formula  theory  remark  intrinsic forward barrier from the minimum immediately before the transition state [eV]  reverse Ea from the product-side minimum next to the TS [eV]
decomposition of surface-bound MoO2Br2 to surface-bound MoO2Br and bromine adatom on Mo(111)  non-spin-polarized r2SCAN+rVV10//rev-vdW-DF2  the same calculation in rev-vdW-DF2 missed its lab check; these minima needn't be the lowest  0.081  0.004
the reaction CHNH2* → CHNH* + H* on Ru(10-11)  non-spin-polarized r2SCAN+rVV10//rev-vdW-DF2 in VASP  the same calculation in rev-vdW-DF2 missed its lab check; these minima needn't be the lowest  0.445  1.458